Computed values

## Na5Au10Ga16(11-20) surface (P6_3/m, no. 176)
r²SCAN results
surface energy σ: 0.77 J m⁻²

## Ruddlesden-Popper Sr2MnO4(001) surface
r²SCAN results
surface energy σ: 0.66 J m⁻²

## Zr4AuIn3(104) surface (P4/mmm, no. 123)
r²SCAN+rVV10 results
surface energy σ: 1.64 J m⁻²

## TlBi2Te (P4/mmm), (001) surface
r²SCAN+rVV10 results
remark: perhaps lowered by a distortion
surface energy σ: 0.39 J m⁻²

## Y3Pt4Ge6(100) surface (P2_1/m, no. 11)
r²SCAN results
surface energy σ: 1.22 J m⁻²

## HgTl6(14-50) surface (R-3, no. 148)
r²SCAN results
surface energy σ: 0.31 J m⁻²

## MgCr2Te4 (Fd-3m), (311) surface
r²SCAN results
remark: may be polar
surface energy σ: 0.57 J m⁻²

## monoclinic Cu2SiS3 (Cc), (010) surface
r²SCAN+rVV10 results
surface energy σ: 0.66 J m⁻²